{"compound": "Zr-Ag compound Zr2Ag3", "space_group": "P4/nmm, tetragonal", "system": "(100) biaxial strain, ε = +1%", "method": "GGA-PBEsol", "remark": "without LO-TO splitting", "top optical phonon [cm-1]": 217}
{"compound": "yttrium silver gallium sulfide (YAg2GaS4)", "space_group": "I-4, tetragonal", "method": "MS-B86bl", "mean electron mass [m_e]": 0.31}